Simulation summary

| Compound | System | Method | Remark | Height above the adsorbate-free surface's top heavy atom [Å] |
|---|---|---|---|---|
| clean (001) face of HfO$_2$ in the monoclinic phase | N atom (bonded to 2 C and Hf, and to Hf of the surface; N-C 1.47 to 1.48 Å, N-Hf 2.52 Å, N-surface Hf 2.18 Å) of intact adsorbed HfCp(NMe2)3, θ = 0.95 nm⁻² | r2SCAN+rVV10 | the surface is metastable, as it has a lower form; partly dissociated, with a bond stretched by over 18%; a bond of the surface opens | 1.1 |
| Si(110), with one H on each top Si atom | O atom (in HO4Ru; bonded to Ru, and to Si of the surface; O-Ru 1.99 Å, O-surface Si 1.63 Å) of reacted RuO4 (split into HO3Ru (with H from the slab, on Si) and O (on Si)), coverage 0.80 per nm² | r2SCAN+rVV10 | other products may be lower | 1.6 |